Computed values

[our DFT code (PBE, 216 sites)] VV⁰ in 3C-SiC with side Sn at (+2, +2, −2)% strain: D value = 815.4 MHz, isotropic ¹³C hyperfine coupling constant A_iso at C1 = 77.9 MHz, anisotropic hyperfine constant b of ¹³C at C1 = 17.7 MHz
[VASP (PBE)] NV⁻ in 3C-SiC with back Sn at (−2, +2, −2)% strain: D value = 1415 MHz, transverse ZFS E = 144 MHz, isotropic ¹³C hyperfine coupling constant A_iso at C1 = 62.0 MHz, anisotropic hyperfine constant b of ¹³C at C1 = 21.6 MHz
[our DFT code (PBE, 216 sites)] complex of NV⁻ and a side-position Si impurity in diamond at an applied strain of (−1.4, +0.4, +1)%: D value = 2413 MHz, transverse ZFS E = 195 MHz, isotropic ¹³C hyperfine coupling constant A_iso at C1 = 137 MHz